First-principles data

r2SCAN+rVV10 gives HCOOH on the Ti-ended clean TiN(111) slab (coverage 1.08 per nm², intact) (remark: the slab's magnetism is unchecked; the slab's magnetism is probably much exaggerated; at best metastable, as a reacted form is lower in r2SCAN+rVV10) a net atoms-in-molecules (Bader) charge on the adsorbate of -1.31 e, an adsorption-induced work function change of -0.77 eV and an unsigned net spin moment of the adsorbate by Hirshfeld population analysis of 0.07 Bohr magnetons.

r²SCAN gives an O atom (bonded to 2 Ga and 1 Zn; 2.62 Å from the defect) at an O vacancy (charge 0; the missing O was bonded to 1 In and 2 Ga; nearest metals In at 1.6 Å, Ga at 1.8 Å, Ga at 2.1 Å, In at 2.9 Å and In at 3.6 Å) in a-In–Ga–Zn–O with cation ratio In:Ga:Zn = 2:3:1 (remark: not checked against measurements; a learned potential made the glass; with the core hole its sign may differ) an initial-state O 1s binding energy relative to the average for oxygen in the defect-free film of 0.06 eV and an O 1s binding energy shift in the initial-state approximation, relative to the same atom without the defect of 0.15 eV.

r2SCAN-D4//ωB97X-D3(BJ) gives e + SbCl3(pyridine) → SbCl2(pyridine) + Cl⁻ (dissociative attachment, gas phase) (py: pyridine) (remark: not checked against measurements) a 0 K thermochemical limit for the reaction of -0.08 eV.

r2SCAN on r2SCAN+rVV10 geometries gives the reaction Si-O + NH3 → Si-NH2 + H-O of one molecule with one Si-O bond in TiSi2O6 with an amorphous structure (mean over 3 typical bonds) (remark: barely checked against measurements; a learned potential made the glass; probably about 0.2 eV too low, to judge by coupled cluster on molecules; the search is unsure in glasses with a metal; at some sites the attacked bond doesn't fully break; includes the molecule's move from another atom, where it may react more easily) a transition-state energy above the molecule's lowest state beside the bond of 2.44 eV.

rev-vdW-DF2 predicts that the reaction SiH* → H* + Si* on Si-terminated Mo3Si(110) precovered with 5.9 O per nm² (1.35 nm² cell) (remark: the layer rearranges into a higher form than its reference, and a lower one may exist) has a length of the breaking Si-H bond in the transition state of 1.83 Å, a magnitude of the imaginary frequency at the transition state in the rigid-slab approximation of 218 cm^-1, a Q_ads^TS (Bader, net) of -0.16 e and a ΔE_ZPE‡ for the forward reaction of -0.05 eV.

r2SCAN+rVV10 predicts that a surface Ga atom (bonded to 3 O, and to F of the adsorbate; 0.1 Å below the adsorbate-free surface's top heavy atom; one of 3 alike) beside reacted NF3 (split into NO (with O from the slab, with no bond to the surface) and 3 × F (on Ga)) on bare β-Ga2O3(010) (coverage 0.73 per nm²) (remark: the surface is metastable, as it has a lower form; other products may be lower) has a minimum bond distance r_min(Ga–O) of 1.77 Å, a distance from Ga to its farthest bonded O neighbor of 1.86 Å and an interatomic distance of the Ga-F bond (substrate to adsorbate) of 1.92 Å.

r²SCAN gives an O atom (bonded to 3 In and 1 Ga at 1.92 to 2.24 Å) in amorphous In-Ga-Zn oxide (In:Ga:Zn = 3:2:1) (defect-free, quenched sample 5) (remark: such values missed their lab check; a learned potential made the glass) a ¹⁷O QCC (C_Q) of -1.49 MHz and a quadrupolar asymmetry parameter ηQ of 0.40.

rev-vdW-DF2 gives an ordered monolayer of the carboxylic acid C7H6O2 (R-COOH → RCOO* + ½ H2, R = phenyl) on bare Rh(111) (4.02 molecules per nm², 2 per cell) (remark: this kind of calculation missed its lab check) a SAM thickness (uncoated surface's top atom to molecules' top atom, H atoms excluded) of 6.9 Å.

binary-encounter-Bethe (BEB) theory on G0W0 levels//ωB97X-D3(BJ) predicts that gaseous Y(SMe)3 (name: tris(methanethiolato)yttrium) (remark: not checked against measurements) has a total ionisation cross section σ_ion for 10 eV electrons of 0.847 Å², a total ionisation cross section σ_ion for 12 eV electrons of 3.28 Å², a total ionisation cross section σ_ion for 15 eV electrons of 7.09 Å², a total ionisation cross section σ_ion for 20 eV electrons of 13.4 Å², a total ionisation cross section σ_ion for 30 eV electrons of 21.4 Å² and a total ionisation cross section σ_ion for 50 eV electrons of 26.7 Å².

r2SCAN on r2SCAN+rVV10 geometries predicts that an N atom (bonded to 2 C and Hf, and to Al of the surface) of intact adsorbed Hf(NEtMe)4 on amorphous Al2O3 surface with OH at an areal density of 7.2 nm⁻² (coverage 0.45 per nm²) (remark: one small patch, and a learned potential made the glass; the surface is metastable, as it has a lower form; at best metastable, as a reacted form is lower) has a net Bader charge of the nitrogen atom in the ground state of -1.39 e, a Bader atomic charge q(N) in the core-hole final state, hole charge counted of -1.26 e and a screening electrons gained by the adsorbate with the core hole (Bader count, which overstates charge transfer) of 0.12.

r²SCAN predicts that an O atom (bonded to 3 Ga; 2.90 Å from the defect) at an O vacancy holding one H (charge +1; as H on metal; the missing O was bonded to 1 In, 1 Ga and 1 Zn; nearest metals Ga at 2.1 Å, Zn at 2.1 Å, In at 2.7 Å, Ga at 2.7 Å and Zn at 3.1 Å) in a-In–Ga–Zn–O with cation ratio In:Ga:Zn = 1:4:1 (remark: not checked against measurements; a learned potential made the glass; without the cell's charged background, about 0.2 eV higher per unit of positive charge; with the core hole its sign may differ) has an initial-state O 1s binding energy relative to the average for oxygen in the defect-free film of 0.12 eV and an O 1s binding energy shift in the initial-state approximation, relative to the same atom without the defect of 0.25 eV.

r2SCAN+rVV10//rev-vdW-DF2 predicts that the reaction Cu(hfac)(vtms)(g) + 21/8 O3(g) → Cu(s) + vtms(g) + 5/4 CF4(g) + 7/8 CO2(g) + 23/8 CO(g) + 21/8 O2(g) + HF(g) (hfac: hexafluoroacetylacetonate, vtms: vinyltrimethylsilane, SiC5H12) (remark: this method missed its lab check, putting depositions too far uphill) has a ΔEel for the reaction of -7.80 eV, a ΔG_rxn (200 °C, each gas at 1 bar) of -12.54 eV, a ΔG_rxn (300 °C, each gas at 1 bar) of -13.47 eV and a ΔG_rxn (400 °C, each gas at 1 bar) of -14.38 eV.

r²SCAN predicts that AlAs (F-43m) with S on 6.25% of the As sites (1.4×10²¹ cm⁻³) (periodic array of neutral dopants, at the undoped r2SCAN lattice, no spin-orbit coupling) (remark: not checked against measurements) has a Fermi energy measured from the bottom of the conduction band in the dopant-free host with as many added electrons and a uniform neutralizing background of 0.490 eV.

r²SCAN gives an La atom occupying an Ru site in amorphous Ru70Ta30 (mean over sites) (remark: not checked against measurements; a learned potential made the glass) an energy of substitution with La and Ru chemical potentials taken from the bulk elements of 1.97 eV.

r²SCAN predicts that C on O's site near the interface of amorphous HfO2 on amorphous In2O3 (6.4 Å into the amorphous In2O3 from interface 1) (remark: one site in one model; one charge is only metastable; includes a wider rearrangement of the stack; an unsure charge correction; its depth differs with its charge; the same calculation in HSE06 missed its lab check) has a (+6/+5) charge transition level above the VBM of amorphous In2O3 of 4.65 eV and a (+6/+4) charge transition level above the VBM of amorphous In2O3 of 2.65 eV.

r2SCAN ΔSCF on r2SCAN+rVV10 geometries gives a surface Y atom (bonded to 5 O, and to C of the adsorbate; 0.9 Å below the adsorbate-free surface's top heavy atom) beside reacted SiMe3Cl (split into C3H9Si (on O and Y) and Cl (on Y)) on Y2O3(111) (bixbyite, clean surface) (coverage 0.52 per nm²) (remark: its lab check passed, but had no case like this; its calibration, in a metal, may not carry over; other products may be lower; less sure for a transition metal in a compound) a binding energy Eb of the yttrium 3d5/2 level with respect to the vacuum level of the surface without adsorbates (calibrated to one measured line) of 161.16 eV.

HSE06 ΔSCF on r2SCAN+rVV10 geometries predicts that a C atom (in CH3Ga; bonded to 3 H and Ga) of reacted GaMe3 (split into CH3Ga (on Ga and N) and 2 × CH3 (on Ga)) on clean GaN(10-10) (coverage 1.01 per nm²) (remark: its lab check passed, but had no case like this; other products may be lower) has a binding energy Eb of the carbon 1s level with respect to the vacuum level of the surface without adsorbates (calibrated to one measured line) of 289.77 eV.

r²SCAN predicts that Ni on Si's site in Si2CN4 in Aea2 (remark: this charge state isn't settled) has a net atomic charge of Ni from Bader analysis, defect charge state +2 of 1.32 e, a net atomic charge of Ni from Bader analysis, defect charge state +1 of 1.33 e and a net atomic charge of Ni from Bader analysis, defect charge state 0 of 1.34 e.

LC-ωPBE-D3(BJ)/SMD//B3LYP-D4 gives the aqueous etch step in which water breaks the Si-O bond of the Al-silicate cluster Si(OH)3-OAl(OH)2(H2O) with the aid of H3PO4 (3 further explicit waters, etchant at 1 mol/L, associative path) (remark: this method missed its lab check; the metal has fewer neighbors than in many solids, so may react far more easily than its film; the metal may hold too few waters; forms with a further bridge, which can be much lower, were left out) a log10 of the per-bond transition state theory rate in s⁻¹ at 25 °C in 1 M etchant of -1.3.

HSE predicts that Ag on Zn's site next to Al on Zn's site in wurtzite ZnO in P63mc (charge +1, spin 1/2, about C1 symmetry, nucleus: O with 3 Zn at 1.95 to 1.97 Å and 1 Ag at 2.10 Å, 2.1 Å from the atom with the most spin) has an oxygen-17 hyperfine interaction tensor eigenvalue closest to zero of 2.72 MHz, a principal component of A(¹⁷O) with the second-largest magnitude of 2.85 MHz, a largest-magnitude principal value of the ¹⁷O hyperfine tensor of -70.6 MHz and a core-polarization contribution to the ¹⁷O isotropic hyperfine coupling constant of 21.0 MHz.

r2SCAN+rVV10 predicts that the band of the Si-O stretch of OH bonded to Si (mixed with the bend of OH bonded to Si; motion of the slab's own bonds; the higher in wavenumber of 2 such; one mode per cell) at the reacting site after the step O-H* + SiMe3(OEt) → O-SiMe2(OEt)* + CH4 on a-SiO2 with 4.1 surface OH sites per nm² (1.5 nm² cell) (remark: not checked against measurements; one small patch, and a learned potential made the glass; the product may have lower forms) has an IIR per cell (E ⊥ surface) of 120 km/mol.

r²SCAN gives an extra Sb atom in amorphous Mo2C (relaxed from the largest voids, mean over sites) (remark: a learned potential made the glass) a Bader charge of Sb at rest of -0.21 e, an atoms-in-molecules (AIM) volume of Sb at its stable site of 19.2 Å^3, a local moment on the Sb atom at its resting site of 0 Bohr magnetons and a nearest-neighbor distance of Sb in the relaxed structure of 2.48 Å.

HSE06 on r2SCAN geometries gives a Zn atom (with a share of the trapped electrons; neighbours O at 2.03 and 2.05 Å; nearest metal Zn at 2.64 Å; 2.63 Å from the defect) at interstitial H (charge -1; as a hydroxyl; nearest metals Zn at 2.4 Å, Zn at 2.6 Å, Zn at 2.6 Å, Zn at 2.6 Å and Zn at 2.7 Å) in a-GaZnO (Ga:Zn = 1:2) (remark: such values missed their lab check; a learned potential made the glass; metals trap two of the electrons, and in HSE06 such forms are almost never as stable as charge +1; includes a lasting rearrangement of the glass) a C_Q(⁶⁷Zn) of 35.6 MHz and a quadrupolar asymmetry parameter ηQ of 0.47.

r2SCAN+rVV10 gives the reaction Se-Se + H2 → Se-H + H-Se of one molecule with one Se-Se bond in GeSe2 with an amorphous structure (at one 2.31 Å bond picked for a low transition state and for a low product, with the attacked Se bonded to 1 Se and 1 Ge, and the leaving Se to 1 Se and 1 Ge at an angle of 100° to the bond, with the molecule beside it, before it reacts) (remark: a learned potential made the glass) a Bader charge on Se at the site of attack of -0.17 e, a net Bader charge on the departing Se of -0.20 e, a Bader charge of the molecule's attacking hydrogen of -0.02 e and an AIM charge on the hydrogen atom being transferred of 0.00 e.

PBEsol ΔSCF on r2SCAN+rVV10 geometries gives a surface Hf atom (bonded to 6 O, and to O of the adsorbate; 1.9 Å below the adsorbate-free surface's top heavy atom) beside reacted hexafluoroacetylacetone (enol) (split into C5HF6O2 (on Hf) and H (on O)) on hydroxylated m-HfO2(-111) surface with terminal OH, bridging OH and H2O coverages of 2.3, 2.3 and 2.3 nm⁻² (coverage 0.76 per nm²) (remark: its lab check passed, but had no case like this; other products may be lower; less sure for a transition metal in a compound) a Hf 4f7/2 CLS relative to the substrate component of 0.45 eV.

r2SCAN+rVV10//rev-vdW-DF2 predicts that cyclo[CH(CH3)CH2CH2CH2CH2]* dissociation to cyclo[C(CH3)CH2CH2CH2CH2]* + H* over the Sc/Si-terminated (010) surface of ScSi (indexed with c < a < b) (remark: the same calculation in rev-vdW-DF2 missed its lab check) has an intrinsic activation energy of the surface step, from the adsorbed reactant of 1.21 eV and an ETS − E(gas-phase reactant) of 0.49 eV.

r²SCAN gives an O atom (bonded to 1 In and 3 Zn; 3.35 Å from the defect) at an O vacancy (charge 0; the missing O was bonded to 1 In and 2 Zn; nearest metals Zn at 1.7 Å, In at 1.8 Å, Zn at 2.3 Å, Zn at 3.4 Å and Zn at 3.5 Å) in amorphous In-Zn oxide (In:Zn = 1:1) (remark: not checked against measurements; a learned potential made the glass; the structure isn't a minimum in HSE06; with the core hole its sign may differ) an initial-state O 1s binding energy relative to the average for oxygen in the defect-free film of -0.09 eV and an O 1s binding energy shift in the initial-state approximation, relative to the same atom without the defect of -0.09 eV.

r2SCAN+rVV10 with HSE06 band edges gives Al on Ge's site in Ge4SeS3 in P-1 (an ordered alloy, on the 2i site with 3 S neighbours at a mean 2.44 Å) (remark: this method missed its lab check) a maximum stable charge state of 1 e and a lower limit of the stable charge states of -1 e.

G0W0@ωB97X-D3(BJ)//ωB97X-D3(BJ) predicts that gaseous CrCp(NH2) (name: amido(cyclopentadienyl)chromium) (remark: not checked against measurements) has an ionisation energy of occupied level 7, counted from the highest, degenerate levels grouped of 9.5 eV, an ionisation energy of occupied level 8, counted from the highest, degenerate levels grouped of 10.0 eV, an ionisation energy of occupied level 9, counted from the highest, degenerate levels grouped of 12.2 eV, an ionisation energy of occupied level 10, counted from the highest, degenerate levels grouped of 12.5 eV, an ionisation energy of occupied level 11, counted from the highest, degenerate levels grouped of 13.1 eV and an ionisation energy of occupied level 12, counted from the highest, degenerate levels grouped of 13.4 eV.

r²SCAN gives Hf0.5Zr0.5O2 + 6.25 at.% Mg + 12.5 at.% Ta (cation basis), orthorhombic Pbca, antipolar (stress-free, one quasi-random Hf13Zr13Ta4Mg2O64 cell) (remark: not checked against measurements) a total energy difference with respect to the polar Pca2_1 polymorph of -6.9 meV per formula unit.

r²SCAN predicts that a Si vacancy with added 3 H near the interface of pseudomorphic Si0.75Ge0.25 on Si(001) (3.4 Å into the Si0.75Ge0.25 from interface 1) (remark: one site in one model; not checked against measurements) has a −ΔE for the capture of 3 free H atoms, with q = +1 before and after capture of 8.97 eV, a binding energy of 3 H atoms with respect to free atoms, positive for bound, Fermi level at the middle of the Si0.75Ge0.25 band gap of 8.65 eV and an E_bind (positive = bound) referenced to 3 H atoms in vacuum, EF = EC of Si0.75Ge0.25 of 8.18 eV.

r²SCAN gives a Si dangling bond (backed by two C and one O) with added H near the interface of SiO2 on 3C-SiC(001) (0.8 Å into the 3C-SiC from interface 1) (remark: one site in one model; a lower structure may be missing; the same calculation in HSE06 missed its lab check) a binding energy (positive if bound) relative to interstitial H 3.5 Å into the 3C-SiC (Fermi level at the VBM of 3C-SiC) of 0.75 eV, a binding energy (positive if bound) relative to interstitial H 3.5 Å into the 3C-SiC (Fermi level at mid-gap of 3C-SiC) of 2.47 eV and a binding energy (positive if bound) relative to interstitial H 3.5 Å into the 3C-SiC (Fermi level at the CBM of 3C-SiC) of 3.08 eV.